First-principles data

L21 Ru2VGa
functional: r2SCAN
formation energy from the elements: -0.55 eV atom⁻¹

tetragonal K2CdI2F2 (I4/mmm)
functional: vdW-DF3-opt2
formation energy from the elements: -1.89 eV atom⁻¹